formula; symmetry; system; method; remark; result
gas-phase dissociative ionization e⁻ + EtCpH → C5H5 (SMILES [C]1=CC=CC1) + C2H5⁺ + 2 e⁻; -; parent molecule: 1-ethylcyclopentadiene; ωB97M-V//ωB97X-D3(BJ); -; thermochemical threshold at 0 K 12.55 eV
InP (F-43m) with Si on 3.12% of the In sites (6.1×10²⁰ cm⁻³); -; periodic array of neutral dopants, at the undoped r2SCAN+rVV10 lattice, no spin-orbit coupling; LAK on r2SCAN geometries; the same calculation in HSE06 missed its lab check; computed doping-induced band gap change between the host-like band edges -0.097 eV
(Zn, Hf)-codoped w-AlN with Zn on 25% and Hf on 25% of cation sites; -; stress-free, one quasi-random Al24Zn12Hf12N48 cell, single domain; DFT-r2SCAN; the same calculation in r2SCAN+rVV10 missed its lab check; "piezoelectric charge constant d33 24.6 pm/V; piezoelectric charge constant d31 -8.6 pm/V; piezoelectric charge constant d15 -3.0 pm/V; film piezoelectric modulus d33,f under substrate clamping, along c 13.98 pm/V"
the gas-phase dissociative electron attachment e⁻ + SiH2(OEt)2 → SiH(OEt)2⁻ + H; -; -; B2GP-PLYP-D3(BJ)//ωB97X-D3(BJ); not checked against measurements; thermochemical threshold at 0 K 2.76 eV
Sc(C2H5)Cp2 adsorbed on Al/Sc-terminated Al3Sc(111); -; -; r2SCAN+rVV10//rev-vdW-DF2; "the same calculation in rev-vdW-DF2 missed its lab check; some starts fell apart, so it may be short-lived"; formation energy (reference species: Sc(s), CH4(g), H2(g)) 10.77 eV
loss of one H atom from adsorbed CH2CHC to the surface, forming CHCHC* and H*, on Al-terminated Al3Ta(110); -; -; harmonic transition-state theory on r2SCAN+rVV10//rev-vdW-DF2; the same calculation in rev-vdW-DF2 missed its lab check on barriers; "log10(kf/s⁻¹) at 200 °C 0.8; log10(kf/s⁻¹) at 300 °C 3.0; log10(kf/s⁻¹) at 400 °C 4.5; log10(k_rev/s⁻¹) at 300 °C, per site at unit coverages 5.1"
Cl substituting for Al at the coincidence interface of Al3Sc(111) with Si-terminated 3C-SiC(111); -; one solute atom per 1.16 nm², matched at 4:13 surface cells, rotated by 13.9°, SiC strained by 4.1% and 4.1%; DFT-r2SCAN; "not checked against measurements; an idealized interface, with no sites tried inside the SiC"; energy change on moving the solute from a substitutional site in bulk Al3Sc to the most stable segregation site -1.74 eV
gaseous AlH2(SiH3); -; name: dihydrido(silyl)aluminium; binary-encounter-Bethe (BEB) theory on Hartree-Fock orbitals with an ωB97M-V threshold; not checked against measurements; "total ionization cross section at an incident electron energy of 10 eV 0.0350 Å²; total ionization cross section at an incident electron energy of 12 eV 0.511 Å²; total ionization cross section at an incident electron energy of 15 eV 1.89 Å²; total ionization cross section at an incident electron energy of 20 eV 4.34 Å²; total ionization cross section at an incident electron energy of 30 eV 7.25 Å²; total ionization cross section at an incident electron energy of 50 eV 8.75 Å²"
anatase TiO2 supercell of 8 formula units with 1 Al and 1 V substituting for Ti; -; lowest arrangement found, stress-free, space group P-42m, the ideal anatase cell's axes a ≤ b, single domain at 0 K and fixed strain; DFT (LDA); "the same calculation in r2SCAN+rVV10 missed its lab check; functionals disagree on whether it's polar"; "lowest principal value of the static dielectric constant κ 31.8; middle eigenvalue of the static dielectric tensor 71.6; largest principal static dielectric constant 71.6"
tungsten disilicide; #139; vacancy-mediated W self-diffusion jump, 3.21 Å jump with fractional vector 0, -1, 0; LAK + a wind-force scattering model; "the same calculation in r2SCAN missed its lab check; the scattering model may not suit this case; its sign is often wrong in transition metals"; wind effective charge–resistivity product K for current along the hop direction (negative if the atom is pushed with the electrons) -3022 μΩ cm
an O vacancy in amorphous In-Ga-Zn oxide (In:Ga:Zn = 4:2:3); -; 168-atom sample no. 2, Fermi level at the conduction band minimum, against ½O2; HISS; "a learned potential made the glass; not checked against measurements"; formation plus migration energy for long-range diffusion, from the lowest-energy site, charge state +2 4.18 eV
Si dangling bond with two Si and one O back bonds near the Si(001)/HfSiO4 interface; -; 0.6 Å into the Si from interface 2, the lower (001) face of Si against HfSiO4, total charge +1, reaction: Si-H + H in a bond of the channel → bare Si + H2; HISS; "one path at one site in one model; the same calculation in HSE06 missed its lab check"; "initial state (IS) energy with the noninteracting neutral dangling bond, H2 gas molecule and Si valence-band-edge hole as the reference -1.34 eV; energy of the transition state with respect to a lone neutral dangling bond, a free H2 molecule and a hole at the Si VBM 0.66 eV; EFS relative to isolated DB⁰ + H2(g) + h⁺ at the Si VBM -0.39 eV"
low-density a-InGaZnO4 model with ρ = 4.75 g·cm⁻³; -; O atom (bonded to 1 In, 2 Ga and 1 Zn at 1.86 to 2.41 Å), defect-free, quenched sample 6; HSE06 on r2SCAN geometries; "such values missed their lab check; a learned potential made the glass"; ¹⁷O C_Q 2.90 MHz
aqueous C3H5N2⁺; -; "singlet, protonated at ring N ×2; ligand, in any protonation state: pyrazole"; ωB97M-V/SMD//B3LYP-D4 with no outer waters; -; "ε_HOMO -10.617 eV; lowest virtual orbital energy εL (possibly a diffuse state) 1.046 eV; solvation energy ΔE_solv in implicit solvent -271.1 kJ/mol; μ about the COM 3.44 D"
an isolated pair of neutral Al and Sn atoms; -; lowest electronic state found, relative to the separate atoms; scalar-relativistic CCSD(T); "not checked against measurements; the basis may hold a barely bound electron too tightly"; interaction energy at a separation of 0.4 Å 2317.2 eV
the gas-phase dissociative ionization e⁻ + Si(O)H → SiH + O⁺ + 2 e⁻; -; -; ωB97M-V//ωB97X-D3(BJ); not checked against measurements; thermochemical threshold at 0 K 19.76 eV
clean Ir(111) surface; -; etch step XeF2(g) → F (on 1 Ir) + XeF (on 1 Ir) (XeF2 breaking its Xe-F bond), 1.02 nm² cell; rev-vdW-DF2//r2SCAN+rVV10; not checked against measurements; energy of the product relative to the separated reactants -1.56 eV
alpha-aluminum oxide; #167; O-site H (HO), charge +1; DFT-r2SCAN; -; H off-centering distance d_off 0.12 Å
gas-phase dissociative electron attachment e⁻ + CMe4 → tBu + CH3⁻; -; parent molecule: neopentane; r2SCAN-D4//ωB97X-D3(BJ); not checked against measurements; thermochemical threshold at 0 K 3.35 eV
gaseous IrCp(CO)(thf); -; thf: tetrahydrofuran; PBE0-D3(BJ); -; "dipole moment of the molecule, μ 4.64 D; ε_HOMO -4.58 eV; computed HOMO-LUMO separation 4.02 eV; zero-point energy (ZPE) 556.2 kJ/mol; entropy at 298 K and standard pressure 491 J/(mol K); harmonic frequency of the mode with the highest IR intensity 2016 cm^-1"
monoclinic zirconium dioxide; #14; Zr-site Cu (CuZr), charge +1, spin 1, about C1 symmetry, nucleus: Zr with 7 O at 2.07 to 2.19 Å, 4.46 Å from the atom with the most spin; DFT-HSE06; "hardly checked against measurements for such a metal; a lower, rearranged state exists; the isotropic part is numerically unsure by about 3 MHz; the isotropic part lacks core polarization"; ⁹¹Zr Fermi contact term A_iso 7.21 MHz
(-111) surface of β-ZrF4; -; reaction Zr* + F* + CH4(g) → Zr(CH3)* + HF(g) at a top Zr atom (originally bonded to 6 F), 1.80 nm² cell; r2SCAN+rVV10; not checked against measurements; ligand uptake energy (negative = exothermic) 2.50 eV
H-covered Si0.5Ge0.5(001)-2×1, coherently strained to Si (−2.0% in-plane strain); -; reaction H(g) + H* → H2(g) (abstraction by a radical) at a surface Si atom, 2.36 nm² cell; r2SCAN+rVV10; "not checked against measurements; one random arrangement of the alloy"; "energy of reaction between isolated reactants and isolated products -1.15 eV; reaction energy ΔE, separated reactants → adsorbed products (before desorption) -1.18 eV; energy needed to release the adsorbed product into the gas phase 0.02 eV"
gas-phase ligand exchange SiCl4 + SiH2Cl2 → SiHCl3 + SiHCl3; -; -; transition-state theory with Eckart tunneling on PW6B95-D3(BJ)//ωB97X-D3(BJ); not checked against measurements; "log₁₀ of the rate coefficient in cm³ molecule⁻¹ s⁻¹ at 100 °C in the high-pressure limit -38.9; log₁₀ of the rate coefficient in cm³ molecule⁻¹ s⁻¹ at 200 °C in the high-pressure limit -33.8; log₁₀ of the rate coefficient in cm³ molecule⁻¹ s⁻¹ at 300 °C in the high-pressure limit -30.5; log₁₀ of the rate coefficient in cm³ molecule⁻¹ s⁻¹ at 400 °C in the high-pressure limit -28.1"